Simulation summary

r2SCAN+rVV10 run on vitreous HfAl2O5, reaction Hf-O + H2 → Hf-H + H-O of one molecule with one Hf-O bond, at one 1.93 Å bond picked for a low transition state, with the attacked Hf bonded to 7 O, and the leaving O to 2 Hf at an angle of 150° to the bond (remark: a learned potential made the glass; rough, as the saddle's unstable mode wasn't resolved; the attacked bond doesn't fully break) finished: ZPE correction to the barrier measured from the separated reactants (free gas and empty glass) = 0.17 eV